Within r²SCAN+rVV10, Ba2MgWO6(110) (Fm-3m)/Ba3As2O8(01-12) (R-3m), coincidence cell 2 is found to have a work of separation (WoS) of 1.14 J/m2, a minimum atom–atom distance between film and substrate of 2.60 Å and a potential step due to the interface dipole of 0.531 eV.

Sc6N5 in C2/m was studied in r2SCAN meta-GGA, where its energy released on reaction with solid Cu equals 0.32 eV per Cu atom and its weight gain in the first step of copper uptake equals 18.7 %.

R-3 Y6WO12(10-11) on R-3c Al2O3(0001) was studied in r²SCAN+rVV10, where its work of separation (WoS) equals 2.60 J/m2, its minimum atom–atom distance between film and substrate equals 1.72 Å and its potential step due to the interface dipole equals -0.800 eV.

the BaAl2O4(10-10) (P6322)/SiO2(101) (I-42d) heterojunction was studied in r²SCAN+rVV10 with HSE06 band edges, where its ΔEv (BaAl2O4 relative to SiO2) equals 1.92 eV and its ΔEc (BaAl2O4 relative to SiO2) equals -0.272 eV.